With r2SCAN+rVV10, we obtain for a superlattice built from repeated rutile TiO₂/SiO₂ (101) bilayers (layers 1 and 3 cation planes thick, unstressed P21 cell, in the ideal rutile frame) (remark: not checked against measurements; functionals disagree on how polar it is; undoped rutile TiO2 comes out much too soft) a mean Ti polar displacement ⟨ua⟩ of 0.000 Å, a polar displacement parallel to b averaged over titanium sites of 0.035 Å and a mean Ti polar displacement ⟨uc⟩ of 0.000 Å.
With r2SCAN+rVV10, we obtain for SrTiO₃ in the perovskite structure with 1 Na and 1 F substituting for Sr and O, respectively, per 8 f.u. (lowest-energy config. found, stress = 0, SG Cm, pseudocubic a ≤ b ≤ c) (remark: not checked against measurements; omits the quantum motion that keeps real SrTiO3 non-polar; includes local shifts around the defects) a mean Ti polar displacement ⟨ua⟩ of 0.064 Å, a polar displacement parallel to b averaged over titanium sites of 0.064 Å and a mean Ti polar displacement ⟨uc⟩ of 0.034 Å.
With GGA-PBEsol, we obtain for perovskite SrTiO3 with 7 Ca for Sr in 8 formula units (one quasi-random cell, stress-free, space group Pm, pseudocubic axes a ≤ b ≤ c) (remark: not checked against measurements; functionals disagree on how polar it is; omits the quantum motion that keeps real SrTiO3 non-polar; includes local shifts around the defects) a mean Ti polar displacement ⟨ua⟩ of 0.000 Å, a polar displacement parallel to b averaged over titanium sites of 0.032 Å and a mean Ti polar displacement ⟨uc⟩ of 0.031 Å.
With r2SCAN+rVV10, we obtain for TiO₂ with a rutile-type crystal structure ((101) film at +1% biaxial strain, space group P1, the ideal rutile cell's axes) (remark: not checked against measurements; its symmetry isn't settled; undoped rutile TiO2 comes out much too soft) a mean Ti polar displacement ⟨ua⟩ of 0.000 Å, a polar displacement parallel to b averaged over titanium sites of 0.000 Å, a mean Ti polar displacement ⟨uc⟩ of 0.000 Å and an ionic polarisation using formal charges of 0.1 μC/cm2.
Calculations on SrTiO₃ in the perovskite structure with 4 Y and 4 Al substituting for Sr and Ti, respectively, per 8 f.u. (one quasirandom arrangement, vanishing stress tensor, sp. gr. P1, pseudocubic directions labeled so that a ≤ b ≤ c) with DFT-LDA (remark: not checked against measurements; omits the quantum motion that keeps real SrTiO3 non-polar; includes local shifts around the defects) yield a mean Ti polar displacement ⟨ua⟩ of 0.006 Å, a polar displacement parallel to b averaged over titanium sites of 0.006 Å and a mean Ti polar displacement ⟨uc⟩ of 0.015 Å.
With DFT-LDA, we obtain for perovskite CaTiO₃ with 1 substitutional Y_Ti and 1 interstitial H in 8 formula units (most stable configuration found, fully relaxed, P1 symmetry, pseudocubic a ≤ b ≤ c) (remark: not checked against measurements; includes local shifts around the defects) a mean Ti polar displacement ⟨ua⟩ of 0.011 Å, a polar displacement parallel to b averaged over titanium sites of 0.007 Å and a mean Ti polar displacement ⟨uc⟩ of 0.093 Å.
With DFT-LDA, we obtain for rutile-type TiO₂ with 2 substitutional Sc on the Ti sublattice and 1 vacancy on the O sublattice per 8-formula-unit cell (most stable structure found, monoclinic Cm, (110) film epitaxially constrained to SnO₂, axes referred to ideal rutile with a ≤ b) (remark: not checked against measurements; for one orientation of the dopants; undoped rutile TiO2 comes out much too soft; includes local shifts around the defects) a mean Ti polar displacement ⟨ua⟩ of 0.028 Å, a polar displacement parallel to b averaged over titanium sites of 0.012 Å, a mean Ti polar displacement ⟨uc⟩ of 0.000 Å and an ionic polarisation using formal charges of 0.9 μC/cm2.
With DFT-LDA, we obtain for perovskite-type SrTiO₃ ((110) film at +0.5% biaxial strain, space group Cc, pseudocubic axes a ≤ b) (remark: not checked against measurements; functionals disagree on how polar it is; its symmetry isn't settled; omits the quantum motion that keeps real SrTiO3 non-polar) a mean Ti polar displacement ⟨ua⟩ of 0.006 Å, a polar displacement parallel to b averaged over titanium sites of 0.007 Å and a mean Ti polar displacement ⟨uc⟩ of 0.006 Å.
Calculations on the 4-formula-unit SrTiO₃ perovskite supercell with 1 Hf substituted for Ti (P1 phase under (111) epitaxial strain of 0%, referred to pseudocubic axes a ≤ b ≤ c) with r2SCAN+rVV10 (remark: not checked against measurements; for one orientation of the dopants; omits the quantum motion that keeps real SrTiO3 non-polar; includes local shifts around the defects) yield a mean Ti polar displacement ⟨ua⟩ of 0.037 Å, a polar displacement parallel to b averaged over titanium sites of 0.035 Å and a mean Ti polar displacement ⟨uc⟩ of 0.076 Å.
Calculations on (Mg, Sb) co-doped anatase TiO₂ (1 Mg_Ti + 2 Sb_Ti in 8 f.u.) (stress-free P2 structure, lowest-energy arrangement identified, parent anatase axes, a ≤ b) with GGA-PBEsol (remark: not checked against measurements; includes local shifts around the defects) yield a mean Ti polar displacement ⟨ua⟩ of 0.010 Å, a polar displacement parallel to b averaged over titanium sites of 0.010 Å, a mean Ti polar displacement ⟨uc⟩ of 0.000 Å and an ionic polarisation using formal charges of 1.3 μC/cm2.
With GGA-PBEsol, we obtain for TiO₂ (anatase, 16 f.u.) with Al on 1 of the Ti sites and 1 Li in interstitial positions (stress-free C2 structure, lowest-energy arrangement identified, parent anatase axes, a ≤ b) (remark: not checked against measurements; includes local shifts around the defects) a mean Ti polar displacement ⟨ua⟩ of 0.004 Å, a polar displacement parallel to b averaged over titanium sites of 0.004 Å, a mean Ti polar displacement ⟨uc⟩ of 0.000 Å and an ionic polarisation using formal charges of 0.8 μC/cm2.
Calculations on anatase TiO2 with 1 Sb for Ti and 1 N for O in 8 formula units (lowest arrangement found, stress-free, space group Cm, the ideal anatase cell's axes a ≤ b) with r2SCAN+rVV10 (remark: not checked against measurements; includes local shifts around the defects) yield a mean Ti polar displacement ⟨ua⟩ of 0.000 Å, a polar displacement parallel to b averaged over titanium sites of 0.003 Å, a mean Ti polar displacement ⟨uc⟩ of 0.017 Å and an ionic polarisation using formal charges of 3.0 μC/cm2.
With GGA-PBEsol, we obtain for rutile-type TiO₂ with 2 substitutional Al on the Ti sublattice and 1 vacancy on the O sublattice per 8-formula-unit cell (epitaxial (110) film at a biaxial strain of 0%, most stable of the arrangements tested, Cm phase, in the ideal rutile frame with a ≤ b) (remark: not checked against measurements; undoped rutile TiO2 comes out much too soft; includes local shifts around the defects) a mean Ti polar displacement ⟨ua⟩ of 0.043 Å, a polar displacement parallel to b averaged over titanium sites of 0.043 Å, a mean Ti polar displacement ⟨uc⟩ of 0.045 Å and an ionic polarisation using formal charges of 13.7 μC/cm2.
With r2SCAN+rVV10, we obtain for a (001) superlattice of perovskite SrTiO3 and CaTiO3 (1 and 1 cation planes in turn, stress-free, space group Pmc21, pseudocubic axes a ≤ b) (remark: not checked against measurements; omits the quantum motion that keeps real SrTiO3 non-polar) a mean Ti polar displacement ⟨ua⟩ of 0.065 Å, a polar displacement parallel to b averaged over titanium sites of 0.065 Å and a mean Ti polar displacement ⟨uc⟩ of 0.000 Å.
With DFT-LDA, we obtain for perovskite SrTiO3 with 1 Al for Ti and 1 F for O in 4 formula units (lowest arrangement found, stress-free, space group P4, pseudocubic axes a ≤ b ≤ c) (remark: not checked against measurements; omits the quantum motion that keeps real SrTiO3 non-polar; includes local shifts around the defects) a mean Ti polar displacement ⟨ua⟩ of 0.000 Å, a polar displacement parallel to b averaged over titanium sites of 0.000 Å, a mean Ti polar displacement ⟨uc⟩ of 0.085 Å and an ionic polarisation using formal charges of 8.3 μC/cm2.
Calculations on rutile TiO₂ with 2 Ti replaced by Sn in a supercell of 8 formula units (one quasi-random supercell, fully relaxed lattice, P1 symmetry, parent rutile axes a ≤ b) with DFT-LDA (remark: not checked against measurements; functionals disagree on how polar it is; undoped rutile TiO2 comes out much too soft; includes local shifts around the defects) yield a mean Ti polar displacement ⟨ua⟩ of 0.001 Å, a polar displacement parallel to b averaged over titanium sites of 0.030 Å and a mean Ti polar displacement ⟨uc⟩ of 0.013 Å.